Formula & Case & Theory & Remark & Result \\
\hline
bare Ru(0001) surface & reaction Ru(tmm)(CO)3 → C7H5O3Ru* + H* (by C-H scission; Ru(tmm)(CO)3 = tricarbonyl(trimethylenemethane)ruthenium) at a full inhibitor layer of thiophene (bound by thiophene → C4H4S*; 2.5 per nm²), less one molecule per cell,, 1.57 nm² of surface per supercell & rev-vdW-DF2//r2SCAN+rVV10 & not checked against measurements; the top may be a constrained point on the way into the layer & transition-state energy (relative to the separated reactants) -0.28 eV; shift of the transition-state energy by the inhibitor (inhibited less uninhibited surface, each at its best site) 2.75 eV \\
amorphous HfO$_2$ with 6.7 OH/nm² & reaction Hf(NEtMe)4 → HfC12H32N4(H)* (in which the surface's O-H bond parts, with what it took from the surface in brackets; Hf(NEtMe)4 = tetrakis(ethylmethylamido)hafnium) at a full inhibitor layer of acetylacetone (enol) (bound by Hacac + OH* → C5H7O2* + H2O; 3.3 per nm²), 1.19 nm² of surface per supercell & ωB97M-V//r2SCAN+rVV10 & not checked against measurements; one patch of a glass that a learned potential made & transition-state energy (relative to the separated reactants) 0.46 eV; shift of the transition-state energy by the inhibitor (inhibited less uninhibited surface, each at its best site) 2.11 eV \\
amorphous SiO$_2$ with 4.1 OH/nm² & reaction [C2H3O2]* + HfCp2Me2 → Me* + [C2H3O2]Hf(C5H5)2Me (HfCp2Me2 = bis(cyclopentadienyl)dimethylhafnium) at a full inhibitor layer of acetic acid (bound by AcOH + OH* → C2H3O2* + H2O; 3.4 per nm²), 1.45 nm² of surface per supercell & optB88-vdW//r2SCAN+rVV10 & not checked against measurements; a higher saddle may lie on the way; an unconfirmed saddle; one patch of a glass that a learned potential made; the slab has a lower form & transition-state energy (relative to the separated reactants) 0.10 eV; activation barrier (from the adsorbed state) 1.12 eV \\
amorphous Al$_2$O$_3$ with 7.2 OH/nm² & reaction [C5H7O2]* + Ru(tmm)(CO)3 → [C5H7O2]Ru(tmm)(CO)2* + CO (Ru(tmm)(CO)3 = tricarbonyl(trimethylenemethane)ruthenium) at a full inhibitor layer of acetylacetone (enol) (bound by Hacac + OH* → C5H7O2* + H2O; 3.6 per nm²), 1.11 nm² of surface per supercell & rev-vdW-DF2//r2SCAN+rVV10 & not checked against measurements; an unconfirmed saddle; one patch of a glass that a learned potential made; the slab has a lower form & transition-state energy (relative to the separated reactants) 1.32 eV; activation barrier (from the adsorbed state) 1.82 eV \\